Calculated properties

Within r2SCAN+rVV10, an O vacancy near the interface of amorphous SiO2 on monolayer MoS2 (6.5 Å into the amorphous SiO2 from interface 2, at a site bonded to 2 Si) (remark: one site in one model; shallow levels aren't counted) is found to have a most stable charge state from VBM to CBM of ML MoS2 of 0.00 e.